DFT results

We ran HISS+SOC on trigonal BaIrRhO6 in P312 (uniaxially strained by -1% along [0001]) and found that its strain energy is 0.434 meV per atom and its uniaxial normal stress (compression negative) is -0.935 GPa.
When Zr3GeO8 in I-42m (+1% biaxial strain in the (110) plane) is calculated with r²SCAN, the strain energy is 2.393 meV per atom and the half-trace of the in-plane stress tensor (compression negative) is 3.422 GPa.
We ran MACE-MPA-0 (machine-learned potential) on tetragonal BaMn2Sn2 in I4/mmm (under +2.25% shear between [100] and [001]) and found that its strain energy is 0.678 meV per atom and its σ_shear is 0.346 GPa.
We ran SCAN on trigonal AlBNP in P3m1 (uniaxially strained by -3% along [1-100]) and found that its strain energy is 12.45 meV per atom and its uniaxial normal stress (compression negative) is -11.58 GPa.
When Ag2ScInS4 in I-4 (+3.6% shear strain between [001] and [100]) is calculated with r²SCAN+D3(BJ), the strain energy is 1.401 meV per atom and the σ_shear is 0.526 GPa.
We ran LAK on orthorhombic AlB2N3 in Imm2 (uniaxially strained by -1% along [010]) and found that its strain energy is 1.594 meV per atom and its uniaxial normal stress (compression negative) is -6.294 GPa.
We ran PET-OMAD-S (machine-learned potential) on Sc2InN3 in Immm (+3% uniaxial strain along [100], other dimensions held) and found that its strain energy is 11.68 meV per atom and its uniaxial normal stress (compression negative) is 10.44 GPa.
We ran r²SCAN on orthorhombic InGaAl3P5 in Imm2 (+0.5% equibiaxial strain in (001)) and found that its strain energy is 0.434 meV per atom and its half-trace of the in-plane stress tensor (compression negative) is 0.644 GPa.
We ran OFR2 on rhombohedral MgHfN2 in R-3m (-1.5% axial strain along [0001] at fixed cross-section) and found that its strain energy is 3.128 meV per atom and its uniaxial normal stress (compression negative) is -5.849 GPa.
We ran rVV10 on monoclinic WTlOBr4 in C2/m (+1.6% biaxial strain in (100), no Poisson relaxation) (remark: doubtful: two programs disagree under rVV10) and found that its strain energy is 6.080 meV per atom.
We ran LDA on GaAlN2 in P4/nmm (+1.6% biaxial strain in the (001) plane) and found that its strain energy is 6.024 meV per atom and its half-trace of the in-plane stress tensor (compression negative) is 6.520 GPa.
When wurtzite magnesium telluride (under +3% shear between [11-20] and [1-100]) is calculated with r²SCAN, the strain energy is 1.227 meV per atom and the σ_shear is 0.388 GPa.
When tetragonal Ga2BAs3 in I-4m2 (-1.5% equibiaxial strain in (001)) is calculated with MS-PBEl, the strain energy is 4.322 meV per atom and the half-trace of the in-plane stress tensor (compression negative) is -2.596 GPa.
We ran PET-MAD-S 1.6 (machine-learned potential) on LuScAu2O6 in P2/m (+1.5% biaxial strain in the (100) plane) and found that its strain energy is 6.319 meV per atom and its half-trace of the in-plane stress tensor (compression negative) is 4.903 GPa.
We ran PET-MAD-S 1.6 (machine-learned potential) on CaWO4 in I41/a (+3.38% shear strain between [110] and [001]) and found that its strain energy is 1.553 meV per atom and its σ_shear is 1.137 GPa.
We ran r²SCAN on Mg2ZnO3 in I4/mmm (+2.4% uniaxial strain along [110], other dimensions held) and found that its strain energy is 4.335 meV per atom and its uniaxial normal stress (compression negative) is 6.086 GPa.
When Ge2Sn3 in R3m (+4.5% biaxial strain in the (0001) plane, other dimensions held) is calculated with HSE06, the strain energy is 43.54 meV per atom and the half-trace of the in-plane stress tensor (compression negative) is 4.540 GPa.
When rhombohedral MoSeTe in R3m (-3% equibiaxial strain in (0001)) is calculated with rev-vdW-DF2, the strain energy is 24.75 meV per atom and the half-trace of the in-plane stress tensor (compression negative) is -5.878 GPa.
We ran r²SCAN+D3(BJ)-ATM on monoclinic LiYCl4 in C2/m (+2% axial strain along [010] at fixed cross-section) and found that its strain energy is 1.718 meV per atom and its uniaxial normal stress (compression negative) is 1.078 GPa.
When monoclinic CsRb2Ir3S6 in Cm (+1% equibiaxial strain in (001)) is calculated with PBEsol, the strain energy is 2.460 meV per atom and the half-trace of the in-plane stress tensor (compression negative) is 1.852 GPa.
We ran GFN1-xTB (tight binding) on monoclinic AlB3P4 in Cm (+0.8% equibiaxial strain in (010)) and found that its strain energy is 1.629 meV per atom and its half-trace of the in-plane stress tensor (compression negative) is 2.263 GPa.
We ran AM05 on Sr3Sc2O5S in P4/mmm (+1.5% biaxial strain in the (001) plane) and found that its strain energy is 5.276 meV per atom and its half-trace of the in-plane stress tensor (compression negative) is 3.460 GPa.
When hexagonal diamond Si in P63/mmc (+1.5% biaxial strain in the (0001) plane, other dimensions held) is calculated with EDIP (force field), the strain energy is 7.008 meV per atom and the half-trace of the in-plane stress tensor (compression negative) is 3.678 GPa.
We ran PET-OMAD-S+D3(BJ) (machine-learned potential) on cinnabar (HgS) in P3221 (+3% biaxial strain in the (0001) plane) and found that its strain energy is 5.327 meV per atom and its half-trace of the in-plane stress tensor (compression negative) is 1.252 GPa.
We ran r²SCAN on tetragonal SrCu2Te2 in I4/mmm (+2.4% axial strain along [100] at fixed cross-section) and found that its strain energy is 4.416 meV per atom and its uniaxial normal stress (compression negative) is 2.360 GPa.
When tetragonal AgSc2AsSe2 in I-4m2 (uniaxially strained by +2% along [100]) is calculated with revTPSS, the strain energy is 0.665 meV per atom and the uniaxial normal stress (compression negative) is 0.346 GPa.
When GeSi3C4 in P-4m2 (-1.5% uniaxial strain along [001]) is calculated with PBEsol, the strain energy is 2.220 meV per atom and the uniaxial normal stress (compression negative) is -4.362 GPa.
When tetragonal Ba2Sb in I4/mmm (uniaxially strained by -0.5% along [110]) is calculated with PBEsol, the strain energy is 0.131 meV per atom and the uniaxial normal stress (compression negative) is -0.207 GPa.
When trigonal ordered Ga0.25Al0.75N in P3m1 (uniaxially strained by +1.2% along [0001]) is calculated with PBEsol, the strain energy is 1.560 meV per atom and the uniaxial normal stress (compression negative) is 4.022 GPa.
We ran r²SCAN+D3(BJ) on Cu4SnSiS6 in Cm (-1.2% biaxial strain in the (001) plane) and found that its strain energy is 2.570 meV per atom and its half-trace of the in-plane stress tensor (compression negative) is -1.893 GPa.
We ran r²SCAN on tetragonal Y2ScInN4 in P4/mmm (-1.5% equibiaxial strain in (001)) and found that its strain energy is 7.722 meV per atom and its half-trace of the in-plane stress tensor (compression negative) is -6.093 GPa.
We ran rSCAN on tetragonal K2BeGeTe4 in I-4 (+1% equibiaxial strain in (001)) and found that its strain energy is 0.911 meV per atom and its half-trace of the in-plane stress tensor (compression negative) is 0.456 GPa.